Simulation summary

1. clean Cu(111) surface, C atom (bonded to 3 H and C; one of 4 alike) of intact adsorbed Zr(NEtMe)4, surface coverage 0.67 nm⁻²: r2SCAN+rVV10 carbon–hydrogen bond length 1.09 angstrom, d(C–C) 1.53 angstrom, height above the topmost non-hydrogen atom of the adsorbate-free surface 6.8 angstrom
2. clean Ru(0001) surface, C atom (bonded to H, 2 C and Hf, and to Ru of the surface) of intact adsorbed Hf(MeCp)2Me(OMe), surface coverage 0.63 nm⁻²: r2SCAN+rVV10 (remark: partly dissociated, with a bond stretched by over 18%; at best metastable, as a reacted form is lower) carbon–hydrogen bond length 1.12 angstrom, d(C–C) 1.43 angstrom, carbon–hafnium bond length 2.45 angstrom, adsorbate–substrate bond distance d(C–Ru) 2.53 angstrom, height above the topmost non-hydrogen atom of the adsorbate-free surface 2.6 angstrom
3. clean m-HfO₂(1̄11), C atom (in C9H21O3Ti; bonded to 3 H and C; one of 6 alike) of the adsorbed product of the step Ti(OiPr)4 → Ti(OiPr)3* + OiPr*, surface coverage 0.76 nm⁻²: r2SCAN+rVV10 (remark: the product may have lower forms) carbon–hydrogen bond length 1.09 angstrom, d(C–C) 1.52 angstrom, height above the topmost non-hydrogen atom of the adsorbate-free surface 2.8 angstrom
4. Si₃N₄(101̄0) (β phase, NH₂: 4.5 nm⁻², NH: 4.5 nm⁻²), C atom (bonded to 3 H and Al; C-Al 2.01 Å; one of 2 alike) of intact adsorbed AlMe3, surface coverage 0.76 nm⁻²: r2SCAN+rVV10 carbon–hydrogen bond length 1.10 angstrom, height above the topmost non-hydrogen atom of the adsorbate-free surface 1.0 angstrom